Simulation summary

When the reaction SiHCl3* → SiHCl2* + Cl* on Si-terminated CoSi2(111) precovered with 16.1 Si per nm² (1.12 nm² cell) is calculated with rev-vdW-DF2, the TS Cl···Si distance (bond cleavage) is 2.26 Å, the absolute value of the transition-state imaginary frequency, frozen slab is 64 1/cm, the net QTAIM charge on the adsorbate in the transition state is -0.48 e and the zero-point vibrational energy correction to the forward reaction barrier is -0.03 eV.